DFT results

CdPt₂Sm₂ (space group #127), element: H by r2SCAN → mean binding energy of the H that fills it 0.16 eV
Pb₂MgGd₂ (space group #127), element: H by r2SCAN → mean binding energy of the H that fills it 0.36 eV
AlPt₂Ca₂ (space group #15), element: H by r2SCAN → mean binding energy of the H that fills it 0.13 eV
La2Au2In (space group P4/mbm), element: H by r2SCAN → mean binding energy of the H that fills it 0.17 eV
CaPdAl2 (space group Cmcm), element: H by r2SCAN → mean binding energy of the H that fills it 0.26 eV
CsCl-type AuLu, element: H by r2SCAN → mean binding energy of the H that fills it -0.02 eV
U3Rh2PtZn3 (space group P-62m), element: H by r2SCAN → mean binding energy of the H that fills it 0.08 eV
Ag₃Cu₂La (space group #191), element: H by r2SCAN → mean binding energy of the H that fills it 0.16 eV